First-principles data

Within transition-state theory on r2SCAN+rVV10, the reaction O-H* + Hf(MeCp)2Me(OMe) → O-Hf(MeCp)2Me* + MeOH (Hf(MeCp)2Me(OMe) = methoxo(methyl)bis(methylcyclopentadienyl)hafnium) at a full inhibitor layer of ethanol (bound by EtOH + OH* → C2H5O* + H2O; 5.9 per nm²) on amorphous HfO₂ with 6.7 OH/nm² (10 Pa gas pressure, 1.19 nm² cell) (remark: not checked against measurements; a surface atom is drawn up, over an unknown barrier; one patch of a glass that a learned potential made; the separated products may be too high; with estimated vibrations) is found to have a Arrhenius activation energy of desorption of the gaseous product (250 °C) of 0.38 eV, a log10 of the prefactor of desorption of the gaseous product in s⁻¹ (250 °C) of 15.7 and a log10 of the rate constant of desorption of the gaseous product in s⁻¹ (250 °C) of 12.0. The reaction N-H* + RuCp2 → N-Ru(C5H5)* + CpH (RuCp2 = bis(cyclopentadienyl)ruthenium) on NH₂-functionalized α-cristobalite SiO₂(101) (4.9 groups nm⁻²) (10 Pa gas pressure, 1.63 nm² cell) was studied in transition-state theory on rev-vdW-DF2//r2SCAN+rVV10 (remark: not checked against measurements; the slab has a lower form; the surface is metastable, as it has a lower form), where its Arrhenius activation energy of desorption of the gaseous product (250 °C) equals 1.03 eV and its log10 of the rate constant of desorption of the gaseous product in s⁻¹ (250 °C) equals 8.4.